[DFT-r2SCAN] tetragonal ordered PbTi0.5Zr0.5O3 [P4/mmm]: density = 8.109 g/cm3, mean nearest-neighbour (NN) spacing = 2.159 angstrom, unit-cell edge length a = 5.710 angstrom, c-axis lattice parameter = 4.079 angstrom, average of the 6 shortest interatomic distances from the Ti site = 1.981 angstrom